Crystal	Symmetry	Case	Functional	Result	expt.
beta-tetrabromogermane	-	+1.5% biaxial strain in the (001) plane	CHGNet 0.3.0+D3(BJ) (machine-learned potential)	total energy per atom referenced to zero strain 0.472 meV/atom; average in-plane stress (tensile positive) 0.157 GPa	-
Hf4Se3S5	Cm	Cm order with 50% unlike pairs	PBEsol+D3(BJ)	formation energy from the elements -1.6 eV/atom	-
InAuSi	I4mm	-	r2SCAN+rVV10	density of states within about 0.2 eV of the Fermi energy 0.428 states/eV per atom; Fermi-surface average of v_F 10.21 10⁵ m/s	-
In3CuNi	P3m1	-	DFT-PBE	ρ_0λ along c 20.23 10⁻¹⁶ Ω m²	-
Al4CuPtIr2	Pm	+1% uniaxial strain along [100]	DFT-PBE	mean atomic volume 14 A^3/atom	-
In2MgGeO6	P4/mmm	-	revPBE	density of states within about 0.2 eV of the Fermi energy 0.249 states/eV per atom	-
cubic cadmium(II) telluride	-	+2.4% uniaxial strain along [111], other dimensions held	GLLB-SC	calculated minimum direct band gap 1.183 eV	unstrained CdTe (F-43m): band gap 1.45 eV (bulk)
RuZrBa2O6	Fm-3m	-	DFT-PBEsol	formation energy from the elements -2.7 eV/atom	-